Calculated properties

Formula & Symmetry & Case & Functional & Remark & Result \\
\hline
transition state of the second step of aqueous silicon–nitrogen bond cleavage by H$_3$PO$_4$ in the silicon nitride model compound Si(OH)$_3$–NHSi(NH$_2$)$_3$ & - & 3 further explicit waters, etchant at 1 mol/L, associative path; at this point: Si-N breaks & B3LYP-D4/C-PCM & - & Si-N bond distance (bond to the leaving group) 2.490 Å; absolute value of the imaginary frequency 109 1/cm \\
TiB$_2$ & No. 191 & indium diffusion by exchange with a vacancy, on the Ti sublattice, in a pair with one Ti vacancy & RPBE on r²SCAN geometries & not checked against measurements; activation energies built on it missed their lab check & barrier to migration parallel to the (001) plane 5.42 eV; E$_m$ (3D), upper bound 8.35 eV; E$_{saddle}$,max (solute hops) − E$_{min}$ (solute–vacancy pair) 1.19 eV \\
rutile GeO$_2$, clean (110) surface & - & ordered monolayer of the amine C12H27N (R-NH2 → RNH2*, R = dodecyl) & r²SCAN+rVV10 on rev-vdW-DF2 geometries & this kind of calculation missed its lab check; sensitive to the slab's thickness; at one density or more, not every molecule is bonded to the surface & energetically most favorable coverage on a per-molecule basis (out of 2.8, 3.74 and 4.2) 2.80 molecules/nm² \\
reaction Al(CH3CH(CH2)CH3)3(g) + RuO4(g) → RuAl(s) + 3/2 CH3CH(CH3)CH3(g) + 3/2 CH3C(CH2)CH3(g) + 2 O2(g) & - & - & CCSD(T) with measured sublimation enthalpies and rev-vdW-DF2's formation energy of the solid & - & Δ$_r$H(298 K) 0.85 eV \\
interstitial C near the nitrided SiO$_2$/4H-SiC(11-20) interface & - & interface 2, 0.1 Å into a-SiO$_2$, bonds to 1 H + 1 N + 1 Si (q = +2) and to 1 O + 2 Si (q = -2) & HISS & one site in one model; one charge is only metastable; includes a wider rearrangement of the stack; its rebonding leaves an atom further out short of a bond; the defect moves or rebonds away from this site; not converged with the cell's size; the same calculation in HSE06 missed its lab check & defect level (0/-2) above E$_V$ of 4H-SiC 4.01 eV \\
GaN & No. 186 & ordered Ge-for-Ga substitution (1 per 8 Ga sites), WZ structure, P3m1 Ga$_7$GeN$_8$ cell, charge state q = 0, tension ∥ [0001], other σ$_{ij}$ = 0 & r2SCAN & run without spin, though a magnetic state lies lower at the highest stress & energy relative to the unstrained structure at 11.9% tensile strain 126.6 meV per atom; energy relative to the unstrained structure at 12.5% tensile strain 137.9 meV per atom; energy relative to the unstrained structure at 13.1% tensile strain 149.7 meV per atom; energy relative to the unstrained structure at 13.8% tensile strain 161.2 meV per atom; energy relative to the unstrained structure at 14.4% tensile strain 172.8 meV per atom; energy relative to the unstrained structure at 15% tensile strain 184.5 meV per atom \\
w-AlN & - & boron–vacancy complex (B$_\text{Al}$–V$_\text{Al}$), charge -1, spin 1, about C1 symmetry, nucleus: Al with 4 N at 1.87 to 1.93 Å, 4.72 Å from the atom with the most spin & PBEsol on HSE06 geometries & the isotropic part lacks core polarization & ²⁷Al isotropic hyperfine coupling constant -10.1 MHz; b(²⁷Al) = (A$_∥$ − A$_{iso}$)/2 0.42 MHz \\
gaseous Si(SiH3)F2 & - & name: difluoro(silyl)silicon & G0W0@ωB97X-D3(BJ)//ωB97X-D3(BJ) & not checked against measurements & electron binding energy of occupied level 1, numbered downward from the highest with degenerate levels taken together 8.8 eV; electron binding energy of occupied level 2, numbered downward from the highest with degenerate levels taken together 12.0 eV; electron binding energy of occupied level 3, numbered downward from the highest with degenerate levels taken together 12.7 eV; electron binding energy of occupied level 4, numbered downward from the highest with degenerate levels taken together 13.2 eV; electron binding energy of occupied level 5, numbered downward from the highest with degenerate levels taken together 13.4 eV; electron binding energy of occupied level 6, numbered downward from the highest with degenerate levels taken together 15.5 eV \\
amorphous In-Ga-Zn oxide (In:Ga:Zn = 4:1:1) & - & O atom (bonded to 2 In, 1 Ga and 1 Zn; 2.48 Å from the defect) at interstitial H (charge -1; as H on metal; nearest metals In at 1.8 Å, Zn at 2.0 Å, In at 2.6 Å, Ga at 3.0 Å and Ga at 3.2 Å) & r2SCAN & such values missed their lab check; a learned potential made the glass; usually not the lowest form at this charge & oxygen-17 quadrupolar coupling C_Q -3.15 MHz; electric field gradient asymmetry parameter 0.81 \\
gas-phase abstraction by F from Al(CH$_3$CH(CH$_3$)O)(CH$_3$)$_2$, giving Al(CH$_3$C(CH$_3$)O)(CH$_3$)$_2$ + HF & - & - & ωB97M-V//ωB97X-D3(BJ) & - & Eckart transmission coefficient for the highest-energy transition state at 100 °C 1; Eckart transmission coefficient for the highest-energy transition state at 200 °C 1; Eckart transmission coefficient for the highest-energy transition state at 300 °C 1; Eckart transmission coefficient for the highest-energy transition state at 400 °C 1 \\
Hf at the coincidence interface of Cu(111) with N-terminated WC-type TaN(0001) & - & substituting for Cu 0.5 Å from the interface plane, one solute atom per 0.66 nm², matched at 4:3 surface cells, rotated by 30°, TaN strained by -0.6% and -0.6% & r2SCAN & not checked against measurements; an idealized interface, with no sites tried inside the TaN; may depend strongly on the coverage; the two sides sheared, so it depends on the coverage & solute binding energy relative to a substitutional site in bulk Cu, negative if bound -3.06 eV \\
TaB2 & P6/mmm & V migration by the vacancy mechanism, on Ta's site, paired with a vacancy of Ta & RPBE on r²SCAN geometries & - & magnetic moment of V in the lowest-energy state 0.65 Bohr magnetons \\
amorphous indium gallium zinc oxide with an atomic ratio of In:Ga:Zn = 3:2:1 & - & O atom (neighbours Ga at 1.91 Å (which has 4 O), Zn at 2.02 Å (4 O), In at 2.16 Å (6 O), In at 2.37 Å (6 O)), quenched sample no. 7, free of defects, convolved with a 1 eV broadening function, energies calibrated on the observed peak of ZnO & r²SCAN with a full core hole & not checked against measurements; a learned potential made the glass & maximum cross-section σ$_{max}$ of the 1st of 2 O K-edge absorption peaks 1.35 Mb; O K-edge XAS peak cross-section (peak 2 of 2) 0.76 Mb \\
amorphous indium gallium oxide with an atomic In:Ga ratio of 1:5 & - & O atom (neighbours Ga at 1.80 Å (which has 4 O), Ga at 1.82 Å (3 O); 2.64 Å from the defect) at an O vacancy (charge 0; the missing O was bonded to 1 In and 2 Ga; nearest metals Ga at 1.3 Å, Ga at 1.8 Å, In at 2.4 Å, Ga at 3.3 Å and Ga at 3.6 Å), spectrum broadened by 1 eV, photon energies calibrated using the experimental ZnO peak & LAK with a full core hole on r²SCAN geometries & not checked against measurements; a learned potential made the glass & maximum cross-section σ$_{max}$ of the 1st of 4 O K-edge absorption peaks 0.71 Mb; O K-edge XAS peak cross-section (peak 2 of 4) 0.71 Mb; absolute height of the 3rd of 4 oxygen K-edge absorption peaks 0.75 Mb; O K-edge absorption cross section at the 4th of 4 peaks 0.50 Mb \\
amorphous Ga2O3 & - & O atom (bonded to 3 Ga; 3.23 Å from the defect) at an O vacancy holding one H (charge -1; as H on metal; the missing O was bonded to 3 Ga; nearest metals Ga at 1.4 Å, Ga at 1.7 Å, Ga at 2.1 Å, Ga at 3.1 Å and Ga at 3.5 Å) & r2SCAN & not checked against measurements; a learned potential made the glass; metals trap two of the electrons; without the cell's charged background, about 0.2 eV higher per unit of positive charge; with the core hole its sign may differ & O 1s XPS binding energy shift (initial-state approximation) referenced to the mean of all O sites in the defect-free film 0.05 eV; O 1s BE shift (initial state only, same atom, defective minus pristine) -0.09 eV \\
amorphous indium gallium zinc oxide with an atomic ratio of In:Ga:Zn = 1:2:1 & - & O atom (bonded to 1 Ga and 2 Zn; to 1 In, 1 Ga and 1 Zn without the defect; 2.83 Å from the defect) at interstitial H (charge -1; as a hydroxyl; nearest metals Zn at 2.3 Å, Zn at 2.4 Å, Ga at 2.6 Å, Zn at 2.8 Å and Ga at 3.1 Å) & r2SCAN & such values missed their lab check; a learned potential made the glass; metals trap two of the electrons, and in HSE06 such forms are almost never as stable as charge +1 & oxygen-17 quadrupolar coupling C_Q 5.40 MHz; electric field gradient asymmetry parameter 0.21 \\
amorphous InGaZnO$_4$ & - & O atom (bonded to 2 Ga and 1 Zn; 2.82 Å from the defect) at an O vacancy holding one H (charge -1; as H on metal; the missing O was bonded to 1 Ga and 3 Zn; nearest metals Zn at 1.6 Å, Zn at 1.8 Å, Ga at 1.9 Å, Zn at 2.0 Å and In at 3.4 Å) & LAK on r²SCAN geometries & such values missed their lab check; a learned potential made the glass; metals trap two of the electrons, and in HSE06 such forms are almost never as stable as charge +1 & oxygen-17 quadrupolar coupling C_Q 2.95 MHz \\
baddeleyite (ZrO$_2$) & - & selenium dopant on an oxygen site (Se$_\text{O}$), O site in a shell of 3 Zr, mean radius 2.09 Å, charge states +3 and +2 with net moments of 1 μB and 0 μB respectively & DD-r²SCAN + one-dimensional multiphonon theory with HSE06 coupling & it has rearranged away from the named sites; one charge is never the lowest (negative U); the host also self-traps holes; the repulsion is overstated; depends on where the coupling is taken; such values missed their lab check badly, and real capture can be far faster & σ$_p$(T = 300 K) for direct multiphonon capture of a hole at a defect of charge +2 2.8e-21 cm² \\
ZnF2(101) & - & reaction ZnCl* + F* + HCl(g) → ZnCl2* + HF(g) at a top Zn atom (originally bonded to 5 F), 1.32 nm² cell & HSE06-D3(BJ)//r²SCAN+rVV10 & not checked against measurements; a state may be metastable & energy of reaction for ligand uptake -0.38 eV \\
Ni$_3$Sn$_4$ & No. 12 & Ni3Sn4-type structure, axes b < c < a, β = 105°, in shear on (100) along [010], other stresses relaxed & PBEsol & not checked against measurements & engineering shear strain γ$_m$ corresponding to the stress maximum 24.5 % \\
otherwise clean InP(110) surface & - & reaction AsHC(CH3)3* → AsH* + H* + CH2C(CH3)2(g) (β-hydride elimination; the group's β H atom goes to a surface P atom that is bonded to its site) at two bonded surface atoms (In-AsHC(CH3)3 and P-H), cell cross-section 1.47 nm² parallel to the surface & HSE06-D3(BJ)//r²SCAN+rVV10 & not checked against measurements & E$_{rxn}$ to fully separated products 2.18 eV; energy change of reaction up to the adsorbed products 1.66 eV; energy cost of desorbing the gaseous product from the surface 0.52 eV \\
formation of TaNCl$_2$* and CH$_4$* from Ta(CH$_3$)NCl$_2$* and H* on the nitrogen-terminated (10-11) facet of ε-TaN & - & - & rev-vdW-DF2 & this method missed its lab check & transition-state energy relative to the separately adsorbed reactants 1.63 eV \\
reaction Co(acac)2* → Co(CH3C(O)CHC(CH2)O)(acac)* + H* on Si-terminated CoSi2(111) precovered with 2.7 N(CH3)2 per nm² & - & 1.49 nm² cell, acac: acetylacetonate & rev-vdW-DF2 & this method missed its lab check on clean surfaces' barriers & transition-state energy relative to the adsorbed reactant 0.83 eV; transition-state level on the energy profile, with the gas-phase reactant as zero -0.74 eV; difference in gas-referenced transition-state energy between the covered and clean surfaces (covered − clean) 0.76 eV \\
reaction HfCp2* → Hf(Cp)* + (Cp)* on Hf/N-terminated HfN(100) & - & - & rev-vdW-DF2 & this method puts whole depositions too far uphill & ΔE$_r$ (each adsorbed species calculated separately) 0.28 eV \\